First-principles data

r²SCAN+rVV10 gives the removal of one surface atom as SiBr2(g) on Br-exchanged Si(110):H (one H per top Si atom) with 7.2 H per nm² converted to Br (1.25 nm² surface cell) (remark: not checked against measurements; a rebuilt layer, which a real surface needn't reach; an upper bound) a ΔE_removal at the most favorable site found, with any ligands drawn from the surface of 4.62 eV. r²SCAN+rVV10 predicts that MeOH adsorbed on bare θ-TaN(0001), ending in Ta (non-dissociative adsorption, θ = 1.12 nm⁻²) (remark: the surface is metastable, as it has a lower form; at best metastable, as a reacted form is lower in r2SCAN+rVV10) has a min. d(O–Ta), adsorbate O to surface Ta of 2.20 Å, a largest Δd(C-O) on adsorption of 0.028 Å, a largest Δd(O-H) on adsorption of 0.010 Å and a largest Δd(C-H) on adsorption of -0.007 Å. LAK on r²SCAN geometries gives an In atom (bonded to 5 O at 1.99 to 2.31 Å) in amorphous InGaO_x (In/Ga = 3/1) (undefected host, quenched structure no. 4) (remark: such values missed their lab check, which had only other elements; a learned potential made the glass) a ¹¹⁵In nuclear quadrupole coupling constant (C_Q) of -421 MHz. optB88-vdW//rev-vdW-DF2 gives the reaction Zr(MeCp)* → Zr* + (MeCp)* on Si-terminated ZrSi2(021) (axes c < a < b) (remark: this method puts whole depositions too far uphill) a reaction energy for separately adsorbed reactants and products of 1.85 eV.